Simulation summary

FeTeS (No. 31)
functional: r2SCAN
formation energy: -0.2 eV per atom

Y4ScAg (No. 123)
functional: r2SCAN
formation energy: -0.1 eV per atom